[PBE0-D3(BJ)//ωB97X-D3(BJ)] ionizing electron–Rh(CO) collision yielding CO⁺ + Rh + 2e in the gas phase (remark: not checked against measurements; a ground state's spin is unsure; an atom's spin-orbit lowering may be too small): 0 K thermochemical limit for the reaction = 16.17 eV
[HSE06] hexagonal La2O3 (P-3m1), Ge on La's site next to interstitial H, in its lowest form at each charge (remark: not checked against measurements): defect relaxation volume in charge state +2 at EF = E_VBM = 5.0 Å3, ΔV_rel (q = +2, EF = EC) = 6.7 Å3, dE_f/dε_∥ ((001) biaxial strain, tension positive, charge state +2, EF = E_VBM) = 185 meV/%, lowest slope of formation energy vs. tensile strain among defect orientations, uniaxial stress along [100], charge +2, Fermi level at the valence band maximum = -5 meV/%, max. dE_f/dε over orientations (uniaxial stress ∥ [100], tensile ε > 0, q = +2, EF = E_VBM) = 51 meV/%
[HSE06-D3(BJ)//r2SCAN+rVV10] amorphous Si3N4 with 4.3 NH2 and 4.3 NH per nm², reaction [C2H3O2]* + WCl5 → Cl* + [C2H3O2]WCl4 at a full inhibitor layer of acetic acid (bound by AcOH + NH2* → C2H3O2* + NH3; 4.3 per nm²), less one molecule per cell,, 1.16 nm² cell (remark: not checked against measurements; its edge-sharing tetrahedra may be unusually reactive; one patch of a glass that a learned potential made; the slab has a lower form): saddle-point energy relative to the isolated reactants = 0.77 eV, Ea from the adsorbed state = 2.07 eV, reaction energy from the separated reactants to the adsorbed products = -0.73 eV, reaction energy including product desorption, relative to the separated reactants = -0.18 eV
[HSE06 ΔSCF on r2SCAN+rVV10 geometries] amorphous HfO2 with 6.7 OH per nm², C atom (bonded to H, 2 C and Zr; one of 5 alike) of intact adsorbed ZrCp(NMe2)3, coverage 0.84 per nm² (remark: its lab check passed, but had no case like this; one small patch, and a learned potential made the glass; a bond of the surface opens): C 1s binding energy (referenced to the vacuum level of the adsorbate-free surface, calibrated to one measured line) = 289.47 eV
[r2SCAN] W (Im-3m), isolated 0.67 nm thick (110) slab, 3 atomic layers, with 7 F atoms/nm² adsorbed in an ordered layer on the top face: relaxed interlayer spacing d_1,2 (layers numbered from the top) = 2.191 Å, relaxed interlayer spacing d_2,3 (layers numbered from the top) = 2.179 Å
[HSE06 ΔSCF on r2SCAN+rVV10 geometries] amorphous SiO2 with 4.1 OH groups/nm², N atom (in C11H24N3Zr; bonded to H, 2 C and Zr; donating an H bond to O) of reacted ZrCp(NMe2)3 (turned into C11H24N3Zr (with H from the slab, on O)), coverage 0.69 per nm² (remark: its lab check passed, but had no case like this; one small patch, and a learned potential made the glass; the surface is metastable, as it has a lower form; other products may be lower): N 1s binding energy (referenced to the vacuum level of the adsorbate-free surface, calibrated to one measured line) = 404.86 eV
[PW6B95-D3(BJ)//ωB97X-D3(BJ)] gas-phase reaction WCl5 + Si(OCH3)(OSiH3)3 → W(OSi(OSiH3)3)Cl4 + CH3Cl, second reactant: a molecular model of a methoxy group; surface modeled: silica (remark: not checked against measurements; strong spin-orbit coupling is left out): transition-state enthalpy at 298 K (relative to the separated reactants, doublet path, step 2 of 2) = 40.0 kJ/mol
[(RPA+rSE)@PBEsol//r2SCAN+rVV10] Si(100)-p(2×2) + 6.8 HF/nm², adsorbed on the bare buckled-dimer surface, reaction HF(g) → HF(surface, split or whole), 1.18 nm² cell (remark: r2SCAN+rVV10 missed its lab check on metals; a rebuilt layer, which a real surface needn't reach): average reaction energy from zero to this coverage = -2.43 eV